| Crystal | Functional | c33 [GPa] | c44 [GPa] | c66 [GPa] | experiment |
|---|---|---|---|---|---|
| scheelite-type lead molybdate | r2SCAN+rVV10 | 104 | 28.5 | 43.9 | C33 = 93.2 GPa (single crystal), C44 = 26.7 GPa (single crystal), C66 = 33.7 GPa (wulfenite, 298 K) |